First-principles data

revPBE0 run on MgMnVP2O8F2 in P-1, neutral V interstitial, 30-atom cell (remark: doubtful) finished: calculated largest gap near E_F = 2.454 eV
B3LYP run on PbAl2TiO6 in C2/c, neutral Ti vacancy, 40-atom cell finished: calculated largest gap near E_F = 2.010 eV, calculated E_gap (HOMO-LUMO) = 1.829 eV
HSE06 hybrid DFT run on MgHg2SSe2 in Cmc21 finished: calculated largest gap near E_F = 1.250 eV, calculated E_gap (HOMO-LUMO) = 1.250 eV
HSEsol run on KRbU2O6 in Fm-3m, neutral Rb vacancy, 40-atom cell (remark: doubtful) finished: calculated largest gap near E_F = 2.747 eV
HSE06 hybrid DFT run on In8PAs7 in Amm2, Hg atom occupying an In lattice site (site 3 of 5), 1 in 16 finished: calculated largest gap near E_F = 0.275 eV, calculated E_gap (HOMO-LUMO) = 0.000 eV
BLYP run on Cd4OF6 in P42/nmc, neutral Cd interstitial, 44-atom cell finished: calculated largest gap near E_F = 1.493 eV, calculated E_gap (HOMO-LUMO) = 0.333 eV
WC run on Te2As2Se, neutral As-on-Se antisite in a sheet, 60-atom cell finished: calculated largest gap near E_F = 0.676 eV, calculated E_gap (HOMO-LUMO) = 0.000 eV
PBE0 run on Ga4BAs3Sb2 in Cm finished: calculated largest gap near E_F = 1.649 eV, calculated E_gap (HOMO-LUMO) = 1.649 eV
HSE12 run on cation-ordered rock-salt lithium orthoniobate, Sc atom occupying a Nb lattice site, 1 in 4 finished: calculated largest gap near E_F = 3.547 eV, calculated E_gap (HOMO-LUMO) = 1.646 eV, total spin magnetic moment of the cell = 2 Bohr magnetons, largest single-site spin moment (m_max) = 0.616 Bohr magnetons
MN12-SX run on In3AlAs4 in P-4m2 finished: calculated largest gap near E_F = 0.490 eV, calculated E_gap (HOMO-LUMO) = 0.490 eV
r2SCAN meta-GGA run on SrAgBiSe3 in P21/m, neutral Bi vacancy, 24-atom cell finished: calculated largest gap near E_F = 1.707 eV, calculated E_gap (HOMO-LUMO) = 0.000 eV
DFT (PBEsol) run on SrBeSbH in P3m1, neutral Be interstitial, 72-atom cell finished: calculated largest gap near E_F = 1.272 eV, calculated E_gap (HOMO-LUMO) = 0.000 eV